Simulation summary

ZrNiAl4 (space group Cmcm) by DFT-r2SCAN => N(EF) 0.30 per eV per atom